First-principles data

We ran r²SCAN on Si diffusion along the Σ3 (110) twist grain boundary in bcc W (remark: this method missed its lab check) and found that its Ea along [1-12], with any defect formation energy included is 4.57 eV, its Ea along [1-1-1], with any defect formation energy included is 4.51 eV, its activation energy difference relative to bulk diffusion, along the easiest direction is -0.74 eV and its activation enthalpy of s·δ·Dgb relative to volume diffusion, lowest-energy direction is -1.09 eV.
When an O atom (bonded to 2 In and 2 Zn; 3.68 Å from the defect) at an O vacancy holding one H (charge -1; as H on metal; the missing O was bonded to 2 In and 2 Zn; nearest metals Zn at 1.7 Å, In at 1.8 Å, Zn at 2.0 Å, In at 2.4 Å and In at 3.5 Å) in amorphous In-Ga-Zn-O (In:Ga:Zn = 2:1:3) is calculated with r²SCAN (remark: not checked against measurements; a learned potential made the glass; it may ionize in a larger cell; metals trap two of the electrons, and in HSE06 such forms are almost never as stable as charge +1; without the cell's charged background, about 0.2 eV higher per unit of positive charge; with the core hole its sign may differ), the O 1s binding energy shift without final-state effects, relative to the O average in the defect-free film is -0.43 eV and the O 1s binding energy shift in the initial-state approximation, relative to the same atom without the defect is -0.32 eV.
We ran transition-state theory on rev-vdW-DF2//r²SCAN+rVV10 on the reaction GaCl3(g) + H* → GaCl2* + HCl(g) (exchange with a surface group; the two bonds swap partners) at a surface Ge atom on H-covered Ge(111) (1.25 nm² cell) (remark: not checked against measurements) and found that its log10 of the reaction rate per free site in s⁻¹ from the gas at 1 Torr and 300 °C is -2.3, its log10 of the reaction rate per free site in s⁻¹ from the gas at 1 Torr and 400 °C is -1.6, its log10 of the reaction rate per free site in s⁻¹ from the gas at 1 Torr and 500 °C is -1.0, its log10 k_ads→TS (k in s⁻¹) at 300 °C is 3.5, its log10 k_ads→TS (k in s⁻¹) at 400 °C is 4.9 and its log10 k_ads→TS (k in s⁻¹) at 500 °C is 6.0.
We ran RPBE ΔSCF on r²SCAN+rVV10 geometries on an O atom (bonded to H and C; donating an H bond to O) of intact adsorbed 2,2,6,6-tetramethyl-3,5-heptanedione (enol) on bare Cu(111) surface (coverage 0.67 × 10¹⁴ cm⁻²) (remark: not checked against measurements) and found that its core-level O 1s binding-energy shift (relative to O bonded to H and C in gaseous Hthd, after adding the adsorbate-free surface's work function) is -0.75 eV.